First-principles data

Calculations on the Me-amd → CH3NC(CH3)NCH2 + H step, all species adsorbed, on the Co/Si-terminated (110) surface of CoSi2 (Me-amd: N,N'-dimethylacetamidinate) with rev-vdW-DF2 yield a d(C–H) at the transition state for the bond being cleaved of 1.56 Å, a rigid-slab imaginary frequency at the first-order saddle point, given as a positive number of 751 cm-1, a transition-state net Bader charge of the adsorbate of -1.19 e and a ZPE correction to the forward barrier of -0.16 eV.
With r2SCAN+rVV10, we obtain for the reaction OH* + AcOH → OAc* + H2O (surface group's replacement) on β-Ga2O3(010), hydroxylated, terminal OH 5.8 nm⁻², bridging OH 5.8 nm⁻² (1.37 nm² supercell) (remark: not checked against measurements) a pre-reaction adsorption energy, negative when bound of -1.37 eV, an E_rxn (separated products vs. separated reactants) of -0.64 eV, a reaction energy ΔE, separated reactants → adsorbed products (before desorption) of -1.37 eV and an E_des (product) of 0.73 eV.